Simulation summary

r2SCAN+D4 gives B2 YRh (space group #221) a spin moment per Rh atom of 0.00 μ_B.
r2SCAN0 predicts that pyrite-type rhodium diselenide (space group #205) has a spin moment per Rh atom of 0.81 μ_B.
r2SCAN+D4 predicts that CsCl-type HfRh has a spin moment per Rh atom of 0.00 μ_B.
rVV10 predicts that B2 HoRh (remark: 4f moments left out) has a spin moment per Rh atom of 0.00 μ_B.